compound  symmetry  system  method  remark  result
BaAuZn2Si  I4mm  Cd substituting for Zn, 1 in 10  r2SCAN+SOC  doubtful: it includes the strain energy of another functional's geometry  substitutional energy 0.09 eV
Sb₃O₄Cl  P2/c, no. 13  neutral vacancy on the Sb sublattice (VSb) (3-fold site), 32-atom cell  HSE06  -  calculated largest spacing between adjacent energy levels near the Fermi level 1.632 eV; calculated energy gap between occupied and unoccupied states 1.222 eV; M_tot per cell 1 Bohr magnetons; largest atomic spin magnetic moment 0.153 Bohr magnetons
Ca₂Cu₄ZnSi₃  P-4m2, no. 115  neutral Zn on the Cu site (ZnCu) (site 2 of 3), 30-atom cell, from the pure elements  PBEsol  -  defect formation energy 0.08 eV
Mg₂B  C2/m, no. 12  -  rMS-RPBEl  -  V/N 16.3 A^3/atom
NbCoNi₃Ag  R3m, no. 160  -  PET-OMat-S (machine-learned potential)  -  S-wave velocity of the polycrystalline material 3.021 km/s; Debye temperature (elastic) 429.6 K
Zr2ZnIn  P4/mmm  (110) surface, 6.4 Å film  r2SCAN+D3(BJ)  -  work function Φ 3.73 eV
Y₂Pd₃RhGe₄  C222, no. 21  -  rev-vdW-DF2  -  N(E) within ~0.4 eV of E_F 0.502 states/eV per atom
NbSe2ICl  P-1  neutral I-on-Cl antisite, 30-atom cell, from the pure elements  rVV10  -  defect formation energy 0.95 eV